{"formula": "reaction SiH3CH3* → CH3* + SiH3* on Ru/Si-terminated CsCl-type RuSi(110) precovered with 2.1 tmm per nm²", "case": "0.97 nm² cell, tmm: trimethylenemethane", "xc": "harmonic transition-state theory on r2SCAN+rVV10//rev-vdW-DF2", "remark": "the same calculation in rev-vdW-DF2 missed its lab check on clean surfaces' barriers; the surface itself rearranges", "log10 of the site-normalized backward rate constant in s⁻¹ at unit coverages, 300 °C": -2.9, "decadic logarithm of the reactive sticking coefficient at 300 °C in the absence of blocking by the layer": -8.1}
{"formula": "interstitial O near the interface of Al2O3 on cation-terminated In0.5Ga0.5As(001)", "case": "6.0 Å into the In0.5Ga0.5As from interface 2, the lower cation-terminated (001) face of In0.5Ga0.5As against Al2O3, bonded to 1 As + 1 Ga + 1 In at charge +2, bonded to 2 Ga + 2 In at charge -2, Fermi level at the VBM of In0.5Ga0.5As, against O2 molecules", "xc": "r2SCAN meta-GGA", "remark": "one site in one model; not checked against measurements", "defect formation energy in charge state 0 [eV]": -1.27}
{"formula": "Al(111) (clean surface)", "case": "O atom (bonded to 3 Al of the surface) of reacted Mo(CO)6 (split into C6MoO5 (on Al) and O (on Al)), coverage 0.91 per nm²", "xc": "RPBE ΔSCF on r2SCAN+rVV10 geometries", "remark": "its lab check passed, but had no case like this; other products may be lower", "O 1s BE (vs. E_F, one-point calibration to experiment) [eV]": 530.81}
{"formula": "pristine (001) facet of m-HfO2", "case": "surface O atom (bonded to Hf, and to Si of the adsorbate; 0.4 Å above the adsorbate-free surface's top heavy atom) beside reacted SiH(NMe2)3 (split into C4H13N2Si (on Hf and O) and C2H6N (on Hf)), coverage 0.95 per nm²", "xc": "r2SCAN+rVV10", "remark": "the surface is metastable, as it has a lower form; other products may be lower", "oxygen–hafnium bond length [Å]": 1.99, "d(O–Si_ads) [Å]": 1.61}
{"formula": "Si on Al's site near the interface of Al2O3 on Si(001)", "case": "7.1 Å into the amorphous Al2O3 from interface 2, the lower (001) face of Si against Al2O3, at a site bonded to 5 O, Fermi level at the VBM of Si, against Si and fcc Al", "xc": "r2SCAN meta-GGA", "remark": "one site in one model; includes a wider rearrangement of the stack; not converged with the cell's size; not checked against measurements", "defect formation energy in charge state +1 [eV]": 1.06}
{"formula": "gaseous TaH2F", "case": "name: fluorodihydridotantalum", "xc": "G0W0@ωB97X-D3(BJ)//ωB97X-D3(BJ)", "remark": "not checked against measurements", "ionisation energy of occupied level 1, counted from the highest, degenerate levels grouped [eV]": 7.9, "ionisation energy of occupied level 2, counted from the highest, degenerate levels grouped [eV]": 8.5, "ionisation energy of occupied level 3, counted from the highest, degenerate levels grouped [eV]": 11.0, "ionisation energy of occupied level 4, counted from the highest, degenerate levels grouped [eV]": 11.2, "ionisation energy of occupied level 5, counted from the highest, degenerate levels grouped [eV]": 11.9, "ionisation energy of occupied level 6, counted from the highest, degenerate levels grouped [eV]": 12.2}
{"formula": "gallium zinc oxide (amorphous, 2 Ga per 1 Zn)", "case": "96 O atoms, defect-free, quenched sample 4", "xc": "r2SCAN meta-GGA", "remark": "not checked against measurements; a learned potential made the glass", "initial-state O 1s XPS shift (std. dev. over atoms) [eV]": 0.39, "min. O 1s ΔE_B (initial state, vs. mean) [eV]": -0.97, "maximum ΔE_B(O 1s) (initial-state, relative to the atoms' mean) [eV]": 1.01}
{"formula": "one Ar atom on free-standing graphene with a divacancy rebuilt as three pentagons and three heptagons", "case": "at the transition state for passing through", "xc": "r2SCAN+rVV10", "remark": "bonds of the sheet break open; the path crosses beside the opening", "strain energy of the sheet [eV]": 11.49, "total spin magnetic moment [μ_B]": 0.00}
{"formula": "threefold-coordinated Si atom with one dangling bond and three Si neighbours, near the interface between HfSiO4 and Si(001)", "case": "0.5 Å into the Si from interface 2, the lower (001) face of Si against HfSiO4, total charge 0, reaction: Si• + HF → Si-F + H", "xc": "r2SCAN+rVV10", "remark": "one path at one site in one model; the released atom ends up bonded, not free; not checked against measurements", "ΔE‡ (forward) [eV]": 1.43, "energy of the transition state relative to the final state [eV]": 1.69, "ΔE = E_final − E_initial [eV]": -0.25}
{"formula": "the reaction CoCl2* → CoCl* + Cl* on Si-terminated CoSi2(111) precovered with 9.0 Cl per nm²", "case": "1.12 nm² cell", "xc": "harmonic transition-state theory on RPBE//rev-vdW-DF2", "remark": "the saddle has no imaginary mode on a rigid slab; the surface itself rearranges; the layer rearranges into a higher form than its reference, and a lower one may exist; may include a further rebuilding of the surface; any barrier to entering the layer is left out; the saddle is mainly another motion than the bond's breaking", "decadic logarithm of the reactive sticking coefficient at 300 °C in the absence of blocking by the layer": -22.2}
{"formula": "uncovered Pt(111) surface", "case": "reaction CCTBA → CO* + C11H10Co2O5* (dissociative adsorption), 1.07 nm² cell", "xc": "transition-state theory on rev-vdW-DF2//r2SCAN+rVV10", "remark": "r2SCAN+rVV10 missed its lab check on barriers; its electronic state is in doubt", "log k (base 10, s⁻¹) referenced to the adsorbed state, T = 100 °C": 9.3, "log k (base 10, s⁻¹) referenced to the adsorbed state, T = 200 °C": 10.1, "log k (base 10, s⁻¹) referenced to the adsorbed state, T = 300 °C": 10.6, "log k (base 10, s⁻¹) referenced to the adsorbed state, T = 400 °C": 11.0}
{"formula": "amorphous InGaZnO4 generated with a cooling rate of 3 K/ps", "case": "In atom (neighbours O at 2.08, 2.12, 2.13, 2.15, 2.22 and 2.25 Å; nearest metal Ga at 2.93 Å; 6.33 Å from the defect) at an O vacancy holding one H (charge 0; as H on metal; the missing O was bonded to 1 In and 2 Ga; nearest metals Ga at 1.8 Å, Ga at 2.2 Å, In at 2.4 Å, In at 3.2 Å and In at 3.7 Å)", "xc": "HSE06 on r2SCAN geometries", "remark": "a learned potential made the glass; it may ionize in a larger cell; this form is never the stable one in HSE06", "s-projected atomic spin population (PAW sphere) [electrons]": 0.005, "on-site p spin magnetisation within the PAW radius [electrons]": 0.001, "d component of the site-projected spin magnetisation (PAW sphere) [electrons]": 0.000}
{"formula": "hafnon (hafnium orthosilicate)", "case": "complex of a substitutional yttrium impurity at the hafnium site and a substitutional lanthanum impurity at the hafnium site, charge 0, spin 1, about C1 symmetry, nucleus: O with 1 Si at 1.60 Å, 1 Y at 2.29 Å and 1 La at 2.38 Å, 5.39 Å from the atom with the most spin", "xc": "HSE06 hybrid DFT", "remark": "the defect's images may have set the spin's place", "isotropic hyperfine parameter a for ¹⁷O [MHz]": -9.58, "anisotropic ¹⁷O hyperfine coupling constant b (A∥ = a + 2b) [MHz]": -30.3, "¹⁷O C_Q [MHz]": -6.51, "η_Q": 0.77, "net spin within the atom's Voronoi cell [electrons]": 0.364, "s-projected spin magnetization within the atom's PAW sphere [electrons]": 0.005}
{"formula": "TaI5* → TaI4* + I* step on Si-terminated TaSi2(10-12) at a CH3 precoverage of 6.5 nm⁻²", "case": "1.53 nm² cell", "xc": "optB88-vdW//rev-vdW-DF2", "remark": "the same calculation in rev-vdW-DF2 missed its lab check on clean surfaces' barriers; the surface itself rearranges; the clean surface was searched harder than the layer; it binds differently on the clean surface; the clean surface's value is doubtful", "change in transition-state energy from the clean surface, with both energies relative to the gas [eV]": 1.60}
{"formula": "a-SiO_x with x = 1.5 (simulation cell: Si44O66)", "case": "reaction Si-O + HCl → Si-Cl + H-O of one molecule with one Si-O bond, at one 1.66 Å bond picked for a low transition state, with the attacked Si bonded to 3 O and 1 Si, and the leaving O to 2 Si at an angle of 121° to the bond", "xc": "rev-vdW-DF2 on r2SCAN+rVV10 geometries", "remark": "not checked against measurements; the glass is a bond-switching model", "insertion energy of the intact molecule from the gas phase to a site beside the bond in the empty glass [eV]": -0.02}
{"formula": "all-amorphous HfO2-on-InGa3Zn2O8 stack", "case": "In atom (bonded to 5 O at 2.07 to 2.33 Å; 2.9 Å from the defect's centre; 2.2 Å into the amorphous InGa3Zn2O8 from the interface) at a Ga vacancy with added 2 H (charge -1; 2.9 Å into the amorphous InGa3Zn2O8 from the interface) in a stack", "xc": "r2SCAN ΔSCF on HSE06 geometries", "remark": "atoms' shifts narrowly missed their lab check; one small model of the interface; includes a wider rearrangement of the stack", "XPS binding-energy shift of In 3d from the same atom's defect-free value [eV]": -0.07}
{"formula": "shorted metal/Al0.67Sc0.33N/metal structure ((0001)-oriented wurtzite film, Co(0001) electrodes)", "case": "8 cation planes thick, ordered alloy with zigzag chains of the rarer cation, hcp Co strained to fit the film, abrupt single-domain model, planes counted from the interface that the polarization points away from", "xc": "r2SCAN+rVV10", "remark": "not checked against measurements; an electrode reconstructed", "mean QTAIM charge of the cations in cation plane 1 [e]": 2.21, "mean QTAIM charge of the cations in cation plane 2 [e]": 2.23, "mean QTAIM charge of the cations in cation plane 3 [e]": 2.23, "mean QTAIM charge of the cations in cation plane 4 [e]": 2.23, "mean QTAIM charge of the cations in cation plane 5 [e]": 2.23, "mean QTAIM charge of the cations in cation plane 6 [e]": 2.23}
{"formula": "diamond (111) face with all top-layer carbon atoms singly terminated by hydrogen", "case": "band of the rock of CH3 bonded to N (the 2nd highest in wavenumber of 4 such; 3 modes per cell) at the reacting site after the step C-H* + Hf(NMe2)4 → C-Hf(NMe2)3* + HNMe2, 0.9 nm² cell", "xc": "rev-vdW-DF2", "remark": "not checked against measurements; the product may have lower forms", "IR intensity per cell with the field normal to the surface [km/mol]": 7.9}
{"formula": "B4 zinc(II) oxide", "case": "substitutional nickel impurity at the zinc site, charge 0, spin 1, about Cs symmetry, nucleus: O with 1 Ni at 1.97 Å and 3 Zn at 1.97 to 1.98 Å, 1.97 Å from the atom with the most spin, mean of 2 alike", "xc": "HSE06 hybrid DFT", "isotropic hyperfine parameter a for ¹⁷O [MHz]": -16.1, "anisotropic ¹⁷O hyperfine coupling constant b (A∥ = a + 2b) [MHz]": -4.62, "¹⁷O C_Q [MHz]": -0.32, "η_Q": 0.37, "net spin within the atom's Voronoi cell [electrons]": 0.051, "s-projected spin magnetization within the atom's PAW sphere [electrons]": 0.004}
{"formula": "clean (110)-oriented GaAs surface", "case": "F atom (bonded to C; 3.6 Å above the adsorbate-free surface's top heavy atom; one of 3 alike) of intact adsorbed hexafluoroacetylacetone (enol), coverage 0.74 per nm²", "xc": "PBEsol ΔSCF on r2SCAN+rVV10 geometries", "remark": "not checked against measurements", "core-level F 1s binding-energy shift (relative to F bonded to C in gaseous Hhfac, F-C 1.35 Å) [eV]": -2.13}
{"formula": "SiO2(101) (α-cristobalite, 4.9 single silanols/nm²)", "case": "band of the C-O stretch of O bonded to C and Hf (mixed with the rock of CH3 bonded to C; the lower in wavenumber of 2 such; 2 modes per cell) at the reacting site after the step O-H* + Hf(OiPr)4 → O-Hf(OiPr)3* + iPrOH, 1.6 nm² cell", "xc": "rev-vdW-DF2", "remark": "the product may have lower forms", "d_avg of the bonds involved in the stretching mode [Å]": 1.433}
{"formula": "ordered Hf0.5Zr0.5O2", "sg": "Pc", "case": "complex of hydrogen in an interstitial position and a substitutional tantalum impurity at the hafnium site, net spin 0 μB at charge -2 and 1 μB at charge -3", "xc": "DD-r2SCAN", "remark": "the host also self-traps holes; such values missed their lab check", "spectral width of the emission at T = 0 K (h⁺ capture, initial q = -3) [eV]": 0.48}
{"formula": "H-terminated Si0.5Ge0.5(100)-(2×1) with one H per dimer atom", "case": "etch step Cl2(g) → Cl (on a further Ge) + Cl (on a further Si), with the surface's Ge-Si parted (the first reaction of Cl2 near the Si-Ge dimer bond of (*GeH)(*Si)2SiH), at a site with one Si that starts bonded to H at 1.49, Si at 2.35, Si at 2.36 and Ge at 2.46 Å, 1.22 nm² cell", "xc": "HSE06-D3(BJ)//r2SCAN+rVV10", "remark": "not checked against measurements; one random arrangement of the alloy", "reactant adsorption energy (negative if bound) [eV]": -0.26, "ΔE (separated reactants → product) [eV]": -3.17}
{"formula": "(0001) surface of β-Si3N4 bearing 6.0 NH2 and 6.0 NH per square nanometer", "case": "band of the bend of NH bonded to two Si (the lower in wavenumber of 2 such; one mode per cell) at the reacting site before the step N-H* + Hf(NMe2)4 → N-Hf(NMe2)3* + HNMe2, 1.5 nm² cell", "xc": "r2SCAN+rVV10", "remark": "not checked against measurements", "IR intensity per cell with the field normal to the surface [km/mol]": 0.1}
{"formula": "amorphous indium gallium zinc oxide with an atomic ratio of In:Ga:Zn = 1:4:1", "case": "O atom (bonded to 3 Ga at 1.80 to 1.93 Å), defect-free, quenched sample 7", "xc": "HSE06 on r2SCAN geometries", "remark": "such values missed their lab check; a learned potential made the glass", "¹⁷O quadrupolar coupling constant C_Q [MHz]": 5.55}
{"formula": "Al diffusion along the coherent interface of Cu(111) with two sheets of h-BN", "case": "matched at 1:1 surface cells, rotated by 0°, BN strained by 0.7% and 0.7%", "xc": "RPBE+D4", "remark": "the same calculation in r2SCAN missed its lab check; an idealized interface", "Arrhenius activation energy for diffusion along [-101], including any point-defect formation term [eV]": 1.95, "Arrhenius activation energy for diffusion along [1-21], including any point-defect formation term [eV]": 1.95, "activation energy difference relative to bulk diffusion, along the easiest direction [eV]": -0.49, "lowest grain-boundary diffusion activation energy relative to bulk, including the segregation energy [eV]": -0.59}
{"formula": "amorphous indium gallium zinc oxide with an atomic ratio of In:Ga:Zn = 3:1:2", "case": "In atom (with a share of the trapped electrons; neighbours O at 2.10, 2.14, 2.21 and 2.22 Å; nearest metal Zn at 3.10 Å; 1.92 Å from the defect) at an O vacancy (charge 0; the missing O was bonded to 3 In; nearest metals In at 1.9 Å, In at 1.9 Å, In at 2.3 Å, Zn at 3.5 Å and Zn at 3.5 Å)", "xc": "r2SCAN meta-GGA", "remark": "such values missed their lab check, which had only other elements; a learned potential made the glass", "¹¹⁵In NMR quadrupolar coupling parameter C_Q [MHz]": 140, "asymmetry parameter η of the electric field gradient tensor": 0.44}
{"formula": "GaAlAs2:Be (P-4m2, 12.5% of Ga sites, [Be] = 1.4×10²¹ cm⁻³)", "case": "ordered alloy, periodic array of neutral dopants, at the undoped r2SCAN lattice, no spin-orbit coupling", "xc": "LAK on r2SCAN geometries", "remark": "not checked against measurements", "depth of the Fermi level below the VBM [eV]": 0.278, "CBM position above E_F [eV]": 2.143}
{"formula": "wurtzite GaN alloyed with Li and Nb at 4.17% and 4.17% of the cation sites, respectively", "case": "stress-free, one quasi-random Ga44Li2Nb2N48 cell, uniform polarization reversal through the layered hexagonal structure", "xc": "r2SCAN+rVV10", "cell volume per cation at the saddle point [Å³]": 22.34, "transition-state c/a ratio": 1.421, "calculated band gap E_g (at the transition state) [eV]": 1.77}
{"formula": "SnSSe/GaSe van der Waals bilayer in AbbA CaB stacking, upper SnSSe layer with S facing GaSe, Se facing vacuum and Sn in between", "case": "sites lettered from the bottom, anions in capitals, strained to a common lattice", "xc": "r2SCAN+rVV10", "remark": "not checked against measurements", "valence band edge vs. the vacuum level above the top surface (at 0.21 of the way along Γ→K) [eV]": -5.726, "share of the VBM partial charge density in layer 1 from the bottom [%]": 92, "share of the VBM partial charge density in layer 2 from the bottom [%]": 8, "CBM at M vs. vacuum (top surface) [eV]": -5.121, "fraction of the CBM probability density in layer 1 from the bottom [%]": 1, "fraction of the CBM probability density in layer 2 from the bottom [%]": 99}
{"formula": "W(110) (clean surface)", "case": "Pt atom (bonded to 4 C, and to 4 W of the surface) of intact adsorbed Pt(MeCp)Me3, coverage 0.88 per nm²", "xc": "RPBE ΔSCF on r2SCAN+rVV10 geometries", "remark": "not checked against measurements; partly dissociated, with a bond stretched by over 18%; at best metastable, as a reacted form is lower; less sure for a transition metal in a compound", "core-level Pt 4f7/2 binding-energy shift (relative to Pt bonded to 8 C in gaseous Pt(MeCp)Me3, after adding the adsorbate-free surface's work function) [eV]": -1.14}
{"formula": "hexagonal gallium(III) nitride", "case": "complex of a substitutional iron impurity at the gallium site and a substitutional aluminum impurity at the gallium site, charge 0, spin 5/2, about C1 symmetry, nucleus: Al with 4 N at 1.89 to 1.91 Å, part of the defect, 3.18 Å from the atom with the most spin", "xc": "DD-PBE0 on HSE06 geometries", "remark": "the isotropic part lacks core polarization", "isotropic component of the aluminum-27 hyperfine interaction [MHz]": 2.67, "b(²⁷Al) = (A_∥ − A_iso)/2 [MHz]": 0.64}